Calculated properties

r2SCAN+SOC gives the neutral Ga vacancy in tetragonal intermetallic Y2ScGa2 in No. 127 (relative to the pure elements, supercell of 30 atoms) a formation energy of 2.3 eV.
DFT-PBEsol predicts that a neutral S vacancy (site 5 of 5) in Mg2Cd3S5 in R3m (30-atom cell, from the pure elements) has a formation energy of 3.6 eV.
SevenNet-0 (machine-learned potential) gives a neutral Al vacancy in Ti2Pd2Au2InAl in P-4m2 (32-atom cell, from the pure elements) a formation energy of 1.3 eV.
DFT-r2SCAN predicts that a neutral B interstitial in Ba2SrPt7B2 in C2/m (36-atom cell, from the pure elements) has a formation energy of 1.0 eV.
DFT-HSE06 gives the neutral Li vacancy in tetragonal lithium barium arsenide Li2BaAs2 in No. 139 (relative to the pure elements, supercell of 45 atoms) (remark: doubtful: it includes the strain energy of another functional's geometry) a formation energy of 1.8 eV.
PET-OMat-S (machine-learned potential) gives a neutral Na-on-Tl antisite in monoclinic sodium thallium sulfide NaTlS3 in No. 8 (relative to the pure elements, supercell of 30 atoms) a formation energy of -1.1 eV.
SevenNet-0 (machine-learned potential) gives the neutral Sn vacancy (site 1 of 3) in monoclinic lead tin sulfide PbSnS2 in No. 12 (relative to the pure elements, supercell of 48 atoms) a formation energy of 0.3 eV.
DFT (LDA) gives a neutral As vacancy (site 3 of 3) in Ga7AlN5As3 in Cm (32-atom cell, from the pure elements) (remark: doubtful: it includes the strain energy of another functional's geometry) a formation energy of -0.3 eV.
DFT-r2SCAN gives a neutral Mn-on-P antisite (site 1 of 3) in tetragonal lanthanum manganese iridium phosphide La2MnIr3P4 in No. 115 (relative to the pure elements, supercell of 30 atoms) (remark: doubtful: the cells may be in different spin or electronic states, so their differences needn't come from the stated change) a formation energy of -0.5 eV.
PET-OMat-S+D3(BJ) (machine-learned potential) predicts that the neutral P vacancy (site 1 of 6) in monoclinic Nb4AsP3 in No. 6 (relative to the pure elements, supercell of 32 atoms) has a formation energy of 4.6 eV.
DFT-r2SCAN predicts that the neutral Mn vacancy (8-fold site) in trigonal manganese iron germanide Mn4FeGe3 in No. 162 (relative to the pure elements, supercell of 32 atoms) has a formation energy of 1.2 eV.
r2SCAN+D3(BJ) gives a neutral In vacancy in Ba2InGa3 in Fmmm (24-atom cell, from the pure elements) a formation energy of 1.7 eV.
SevenNet-0+D3(BJ) (machine-learned potential) predicts that a neutral Si vacancy (site 2 of 2) in ZrTiPt2Si2 in P-4m2 (48-atom cell, from the pure elements) has a formation energy of 2.5 eV.
DFT-PBEsol predicts that a neutral Cs self-interstitial in tetragonal cesium potassium cobalt oxide CsK2CoO2 in No. 139 (relative to the pure elements, supercell of 30 atoms) has a formation energy of 2.9 eV.
DFT-PBEsol predicts that a neutral Cu interstitial in Ca2CuZn4Ge3 in P-4m2 (30-atom cell, from the pure elements) has a formation energy of 1.0 eV.
rVV10 gives the neutral S vacancy (site 3 of 6) in monoclinic NbW3S6Te2 in No. 8 (relative to the pure elements, supercell of 24 atoms) a formation energy of 3.0 eV.
DFT-PBEsol gives the neutral vanadium vacancy in orthorhombic intermetallic NbVW in No. 74 (relative to the pure elements, supercell of 36 atoms) a formation energy of 3.4 eV.
DFT-PBEsol gives the neutral Si vacancy (site 4 of 6) in trigonal GeSi3 in No. 156 (32-atom host supercell, Ge-rich regime) a formation energy of 3.1 eV.
DFT-HSE06 gives neutral B in an interstitial position in orthorhombic intermetallic Pd3Cu13 in No. 38 (32-atom host supercell, Pd-rich regime) (remark: doubtful: it includes the strain energy of another functional's geometry) a formation energy of 1.0 eV.
DFT-PBEsol gives a neutral Pt self-interstitial in rhombohedral intermetallic Ba6PtAu2Zn in No. 146 (relative to the pure elements, supercell of 30 atoms) a formation energy of -1.3 eV.
DFT-r2SCAN gives neutral H in an interstitial position in rhombohedral ZnSiO3 in No. 155 (relative to the pure elements, supercell of 40 atoms) a formation energy of 3.9 eV.
r2SCAN+SOC predicts that the neutral Ir vacancy (site 3 of 3) in tetragonal calcium iridium zinc germanide Ca2Ir4ZnGe3 in No. 115 (relative to the pure elements, supercell of 30 atoms) (remark: doubtful: it includes the strain energy of another functional's geometry) has a formation energy of 0.8 eV.
DFT-PBEsol gives a neutral Pt-on-Al antisite in tetragonal intermetallic Pt2CuAl in No. 123 (relative to the pure elements, supercell of 32 atoms) a formation energy of 2.8 eV.
PET-OMat-S (machine-learned potential) gives a neutral Ni-on-Ti antisite (next to 5 Ge) in monoclinic titanium niobium nickel germanide Ti4NbNi3Ge4 in No. 6 (relative to the pure elements, supercell of 24 atoms) a formation energy of 1.4 eV.
DFT-PBEsol gives a neutral Sc vacancy in Sc3Ru2In3 in P31m (24-atom cell, from the pure elements) a formation energy of 3.3 eV.
PET-MAD-S 1.6 (machine-learned potential) gives a neutral In-on-Al antisite (site 2 of 2) in tetragonal indium aluminum phosphide In2Al3P5 in No. 119 (relative to the pure elements, supercell of 30 atoms) a formation energy of 0.7 eV.
DFT-r2SCAN gives a neutral Cr interstitial in Cr2Ta2C3 in P-1 (35-atom cell, from the pure elements) a formation energy of 4.5 eV.
WC predicts that the neutral O vacancy (next to 1 Cu and 1 Ru) in trigonal barium ruthenium copper oxide Ba3RuCu2O9 in No. 164 (relative to the pure elements, supercell of 30 atoms) (remark: doubtful: it includes the strain energy of another functional's geometry) has a formation energy of 1.7 eV.
DFT-r2SCAN gives the neutral Au vacancy in rhombohedral lanthanum gold aluminum germanide La2AuAl6Ge4 in No. 166 (relative to the pure elements, supercell of 52 atoms) a formation energy of 3.2 eV.
DFT-PBEsol gives neutral Ar in an interstitial position in monoclinic zirconium molybdenum silicide Zr2Mo3Si4 in No. 14 (relative to the pure elements, supercell of 36 atoms) a formation energy of 9.7 eV.
DFT-PBEsol predicts that neutral H in an interstitial position in tetragonal calcium platinum nickel germanide Ca2Pt4NiGe3 in No. 115 (relative to the pure elements, supercell of 30 atoms) has a formation energy of -0.2 eV.
DFT-PBEsol gives the neutral Cd vacancy in tetragonal intermetallic TiHg2Cd in No. 123 (relative to the pure elements, supercell of 32 atoms) a formation energy of 1.0 eV.